Simulation summary

| formula | symmetry | case | theory | remark | density of states within about 0.4 eV of the Fermi level [states/eV per atom] | spin polarisation near the Fermi level [%] | net spin moment of the cell [μB] | largest spin moment on one atom [μB] |
|---|---|---|---|---|---|---|---|---|
| TaMo2CrN4 | P3m1 | neutral Cr vacancy, 32-atom cell | AM05 | doubtful: the cells may be in different spin or electronic states, so their differences needn't come from the stated change | 0.323 | 11.51 | 2.357 | 0.730 |